First-principles data

Compound & Symmetry & Functional & Result \\
\hline
Au2InGa & P21/m & r2SCAN meta-GGA & Fermi-level density of states 0.28 per eV per atom \\
Mg$_{3}$GaSn$_{2}$ & C2/c & r2SCAN meta-GGA & volume-normalised absorption cross-section of a small spherical particle in water over 400–700 nm 6.1 μm²/μm³; volume-normalised absorption cross-section of a small spherical particle in water over 700–1350 nm 2.8 μm²/μm³ \\
LaCuTe$_{2}$ & P$\bar{4}$2$_{1}$m & r²SCAN+rVV10 & barycentre of the filled part of the Te 5s band referenced to the valence band edge E$_{v}$ -10.70 eV; tellurium 5p occupation number per atom 4.6; barycentre of the filled part of the Te 5p band referenced to the valence band edge E$_{v}$ -2.36 eV \\
Y$_{2}$Cu$_{3}$Ga$_{4}$Al & P$\bar{4}$m2 & r2SCAN meta-GGA & CIELAB lightness L* 77; color coordinate a* -1; CIELAB b* 3; metric chroma C*$_{ab}$ 3 \\
Sr$_{2}$CuO$_{2}$I & R$\bar{3}$m & r2SCAN meta-GGA & non-SOC r2SCAN band gap 2.77 eV \\
AgAuF$_{4}$ & Fddd & r2SCAN meta-GGA & bulk elastic modulus 38 GPa \\
Tb$_{2}$Ni$_{3}$Si$_{5}$ & Ibam & r2SCAN meta-GGA & real part of the dielectric constant at a wavelength of 633 nm 3.7; absorptive part ε$_{2}$ of the complex permittivity for 633 nm light 18 \\
Ca6PdAg2 & Immm & r2SCAN meta-GGA & ρ × λ (worst axis) 32.3 ×10⁻¹⁶ Ω m² \\
Eu$_{3}$BiV$_{4}$O$_{16}$ & C222 & r²SCAN shifted to the HSE06 gap & refractive index for 589 nm light polarised parallel to the a-axis 2.23; refractive index along the b axis at 589 nm 2.03; refractive index along the c axis at 589 nm 1.99 \\
Mg$_{3}$Al$_{2}$N$_{4}$ & C2/c & HSE06 hybrid DFT & calculated smallest direct band-gap energy E$_{g}$,dir 4.10 eV; calculated SOC-corrected band gap 4.10 eV \\
Y$_{11}$Pt$_{4}$Ga$_{9}$ & Cmmm & r2SCAN meta-GGA & density of states at the Fermi level with spin-orbit coupling 0.47 per eV per atom \\
CsK$_{2}$CuO$_{2}$ & Pnnm & r²SCAN+SOC & r²SCAN bandgap including SOC 1.90 eV \\